When undoped Ta2O5 (phase not stated) is measured, the band gap is 3.85 eV (crystalline). At the PBEsol0+SOC level, a substitutional selenium impurity at the oxygen site (Se$_\text{O}$) (site 3 of 3) in Ta$_{2}$O$_{5}$ (Cmmm) (1 in every 30 substituted) shows a calculated largest energy gap near the Fermi level of 3.094 eV and a calculated E$_{LUMO}$ − E$_{HOMO}$ of 3.094 eV. At the HSE06 hybrid DFT level, a neutral vacant selenium site (Va$_\text{Se}$) (next to 6 Pb) in Sn$_{2}$Pb$_{3}$S$_{3}$Se$_{2}$ (Cm) (30-atom supercell) shows a calculated largest energy gap near the Fermi level of 0.569 eV and a calculated E$_{LUMO}$ − E$_{HOMO}$ of 0.569 eV.